First-principles data

formula & space group & experiment & theory & remark & enthalpy of formation [eV atom⁻¹] \\
\hline
Ni3C & R-3c & Ni3C (hexagonal, R-3c): formation enthalpy 36 kJ/mol (298 K) & WC & doubtful: it includes the strain energy of another functional's geometry & 0.0 \\
tetragonal Ru$_4$NbY$_3$ & P4/mmm & - & LAK & - & -0.4 \\
tetragonal ZrIn$_2$ZnN$_4$ & I$\bar{4}$ & - & PBEsol & - & -0.4 \\
rhombohedral Mn$_3$BeSe$_4$ & R3m & - & SOGGA & not the ground state; doubtful: it includes the strain energy of another functional's geometry & -0.2 \\
trigonal MoTiReS$_6$ & P3m1 & - & r2SCAN+rVV10 & - & -1.0 \\
cubic Pt$_7$Co & Fm$\bar{3}$m & - & PBEsol & - & 0.0 \\
orthorhombic GeHfO$_4$ & Cmmm & - & vdW-DF & - & -2.7 \\
hexagonal SnTiCu & P6$_3$mc & - & HSE06 & doubtful: it includes the strain energy of another functional's geometry & -0.3 \\
tetragonal Zr$_2$CuSb$_3$ & P$\bar{4}$m2 & - & PBEsol & - & -0.5 \\
InAl4P3As2 & Imm2 & - & PET-OMAD-S (machine-learned potential) & - & -0.4 \\
orthorhombic NiHfGe & Pnma & - & LDA & - & -0.8 \\
hexagonal InCuHf & P6$_3$mc & - & WC & - & -0.2 \\
K4H3F & I4/mmm & - & r2SCAN & - & -0.9 \\
trigonal Ba$_2$H$_3$Br & P$\bar{3}$m1 & - & PBEsol & - & -1.1 \\
orthorhombic BiAg$_2$In & Pmmn & - & BEEF-vdW & doubtful: it relaxed to a cell whose proportions differ from the given one's by over 8% & 0.1 \\
monoclinic Mg$_2$Ge$_2$P$_3$As & C2 & - & HSE06 & - & -0.4 \\
tetragonal Al$_3$NiLa & I4mm & - & r2SCAN & - & -0.6 \\
TaVC2 & Pmmn & - & PBEsol & - & -0.6 \\
trigonal ZrPt$_3$S$_5$Te$_3$ & P3m1 & - & r2SCAN & doubtful: it includes the strain energy of another functional's geometry & -0.6 \\
tetragonal GaNiTa & I4mm & - & optPBE-vdW & - & -0.3 \\
hexagonal Ti$_3$TaC$_2$N$_2$ & P$\bar{6}$m2 & - & RPA@r2SCAN & - & -1.1 \\
rhombohedral SrBa$_4$Te$_5$ & R$\bar{3}$m & - & r2SCAN & - & -2.1 \\
orthorhombic Ga$_3$In$_2$P$_4$As & Imm2 & - & PBEsol+D3(BJ) & doubtful: it includes the strain energy of another functional's geometry & -0.2 \\
cubic AuCuY$_2$ & Fm$\bar{3}$m & - & r2SCAN & - & -0.6 \\
orthorhombic Sc$_4$S$_4$TeSe & Imm2 & - & PBEsol & - & -1.4 \\
tetragonal CdAg$_2$SiTe$_4$ & I$\bar{4}$2m & - & HSE06 & - & -0.3 \\
orthorhombic ZrKF$_5$ & Immm & - & r2SCAN+D3(BJ)-ATM & - & -3.8 \\
monoclinic In$_4$SeS$_5$ & Cm & - & PET-MAD-S 1.6+D3(BJ) (machine-learned potential) & - & -0.8 \\
tetragonal W$_2$BiLiO$_8$ & I$\bar{4}$ & - & LDA & doubtful: it includes the strain energy of another functional's geometry & -2.3 \\
defect chalcopyrite manganese thiogallate & - & - & r2SCAN & - & -0.9 \\